- Ca4N2ClI [#166], (11-20)-oriented surface, 7.4-Å-thick slab: LDA electron affinity χ 1.62 eV
- β-Ta2N, (11-20)-oriented surface, 5.3-Å-thick slab: HSE06 E_vac − EF 3.87 eV
- In5AsSb4 [#82], (100)-oriented surface, 5.1-Å-thick slab: PBEsol surface energy per unit area 0.67 J/m²
- GdRuSi [#129], (100)-oriented surface, 6.3-Å-thick slab: r2SCAN calculated energy band gap 0.00 eV